Simulation summary

formula; case; method; remark; quadrupole coupling C_Q of ¹⁷O [MHz]
amorphous InGaZnO4 with a low mass density of 5.24 g cm⁻³; O atom (bonded to 1 In and 2 Ga at 1.82 to 2.25 Å), sample 6, generated by quenching, no defect introduced; LAK on r²SCAN geometries; "such values missed their lab check; a learned potential made the glass"; 4.51